Simulation summary

| crystal | functional | result |
|---|---|---|
| O₂ on Ir(111) with 3/8 ML of preadsorbed O next to the pair | PET-MAD (a learned potential) | O₂ dissociation energy barrier ΔE‡ 0.00 eV; dissociative chemisorption energy ΔE_diss of O₂ -3.90 eV |
| B_Si at the a-Ti₀.₃₃(Si,Ge)0.67/Si₀.₅Ge₀.₅ contact (sample 1, plane 3, site 2, neighbours: 2 Ge, 2 Si) | HSE06 + SOC | segregation energy with respect to a bulk site -0.0353 eV; electron injection barrier shift 0.695 eV |
| O₂ on Pt(111) precovered with 1/2 ML O under +2% strain | r2SCAN (VASP) | O₂ dissociation energy barrier ΔE‡ 1.3 eV; dissociative chemisorption energy ΔE_diss of O₂ -0.518 eV; work function Φ before O₂ reaches the surface 6.08 eV |
| Sb for Si in plane 3 (site 1, with 3 Ge and 1 Si as neighbours) at a contact of amorphous Ti0.50(Si,Ge)0.50 on Si0.5Ge0.5, sample 7 | DFT (r2SCAN) | volume change on adding the dopant 8.99 Å^3; energy retained once the dopant has been removed 0.00049 eV; magnitude of the residual volume change after removing the dopant 0.052 Å^3 |